* beryllium telluride (110)/zinc tin phosphide (110) interface, coincidence cell 3: hybrid DFT (HSE06) (remark: this method missed its lab check) band offset VBM(BeTe) − VBM(ZnSnP2) 0.08 eV, band offset CBM(BeTe) − CBM(ZnSnP2) 0.74 eV
* aluminum nitride (10-10) on top of iridium oxide (110): r2SCAN+rVV10 (remark: this method missed its lab check) electronic contribution to the film's out-of-plane dielectric constant 4.20
* platinum ditelluride (0001) on top of FeNi3 (110): r2SCAN+rVV10 interfacial work of separation 2.11 J/m2, shortest film–substrate distance 2.48 Å, contact potential difference V_CPD 0.04 eV
* scandium trialuminide (111) on top of molybdenum diselenide (0001): r2SCAN+rVV10 shortest film–substrate distance 2.78 Å, dipole-induced potential shift at the interface -0.12 eV
* amorphous zirconia with a CdLu overlayer: DFT (r2SCAN) (remark: a learned potential made the glass) work function of the separated electrode 3.247 eV, unrelaxed work of adhesion 3.501 J/m2
* Pb(001) on ZnO(10−10) (wurtzite structure): r2SCAN+rVV10 film–substrate separation 2.40 Å
* niobium (110) bonded to tungsten disilicide (110): r2SCAN+rVV10 (remark: this method failed its lab check) interfacial work of separation 4.80 J/m2, min(W_sep, 2γ_metal) 4.80 J/m2, contact angle (CA) 20 degrees
* trimolybdenum silicide (100) on SiC2N4 (100): r2SCAN+rVV10 with HSE06 band edges (remark: this method failed a lab check: a barrier's change between two metals on one substrate) n-type Schottky barrier height 2.12 eV, p-type Schottky barrier height 3.44 eV
* crystalline W3ZrN4 on amorphous Al2O3 with 4.5 O/nm² between them: r2SCAN with HSE06 band edges (remark: a learned potential made the glass; doubtful) p-type Schottky barrier height 3.479 eV
* erbium (10-10) on top of dinickel silicide (100): r2SCAN+rVV10 interfacial work of separation 3.75 J/m2, shortest film–substrate distance 2.62 Å, contact potential difference V_CPD -1.11 eV
* Pnnm OsAs2(010) on Pbcn CaNb2O6(010): r2SCAN+rVV10 with HSE06 band edges band offset VBM(OsAs2) − VBM(CaNb2O6) 3.17 eV, band offset CBM(OsAs2) − CBM(CaNb2O6) -0.86 eV
* trichromium silicide–Ga2AsP (001) interface: r2SCAN with HSE06 band edges (remark: this method failed a lab check: a barrier's change between two contacts on one III–V crystal; this method failed a lab check: a barrier's change between two nitrides or other such compounds on Si or Ge) n-type Schottky barrier height 1.12 eV, p-type Schottky barrier height 0.69 eV